crystal  space group  functional  result
Pt4TeSe3  P3m1  vdW-DF3-opt2  density 11.17 g/cm³; energy relative to competing phases 75 meV per atom; Fermi-level density of states 0.54 per eV per atom
CuAsTeSe  Pmc21  r2SCAN+rVV10  density 5.73 g/cm³; cohesive energy 3.19 eV per atom
marcasite LiO$_2$  #58  r2SCAN  density 2.41 g/cm³; energy relative to competing phases 40 meV per atom; cohesive energy 3.41 eV per atom
orthorhombic Ti$_2$GdTlO$_6$  #31  r2SCAN  density 7.63 g/cm³; energy relative to competing phases 141 meV per atom; cohesive energy 6.21 eV per atom